{"compound": "layered hexagonal (held flat) AlN with Ca on 8.33% of the cation sites and Zr on 8.33% of the cation sites", "system": "clamped to the wurtzite phase's (0001) plane at -3% biaxial strain, one quasi-random Al40Ca4Zr4N48 cell", "method": "PBEsol", "remark": "not checked against measurements", "energy relative to the wurtzite film [meV per formula unit]": 544.3}
{"compound": "Hf-doped layered hexagonal AlN with charge-compensating cation vacancies (Hf on 6.25%, vacancies on 2.08% of cation sites), layers held flat", "system": "εxx = εyy = +3% referred to the wurtzite phase's (0001) plane, one SQS realization, Al44Hf3N48", "method": "HSE06 on r²SCAN+rVV10 geometries", "remark": "not checked against measurements", "energy relative to the wurtzite film [meV per formula unit]": 164.3}
{"compound": "layered hexagonal ZnO doped with 8.33 cat% Cd, held flat", "system": "εxx = εyy = 0% referred to the wurtzite phase's (0001) plane, one SQS realization, Zn44Cd4O48", "method": "PBEsol", "remark": "not checked against measurements", "energy relative to the wurtzite film [meV per formula unit]": 241.4}
{"compound": "AlN:Zn,Hf (8.33 and 8.33 cat%, respectively), layered hexagonal structure with the layers fixed flat", "system": "εxx = εyy = +3% referred to the wurtzite phase's (0001) plane, one SQS realization, Al40Zn4Hf4N48", "method": "HSE06 on r²SCAN+rVV10 geometries", "remark": "not checked against measurements", "energy relative to the wurtzite film [meV per formula unit]": 172.8}